Computed values

According to r²SCAN+rVV10, the etch step (*O)3TiF + H2O(g) → (*O)2TiF(OH)···*OH (H2O adding across the Ti-O back bond; Ti in place of the reacting Si atom) on α-cristobalite SiO₂(101) surface with 4.9 single silanols/nm² (1.63 nm² cell) has a Ti-O distance at the transition state (a bond that the reaction forms) of 1.99 Å, a O-H distance at the transition state (a bond that the reaction forms) of 1.15 Å, a scissile O–H bond length in the transition structure of 1.27 Å and a lower limit on the imaginary-mode frequency νi at the saddle point of 818 cm^-1.